DFT results

With r2SCANh, we obtain for ferberite (FeWO4) (P2/c) (remark: in its own antiferromagnetic order) a magnetic moment of 0.00 Bohr magnetons per atom.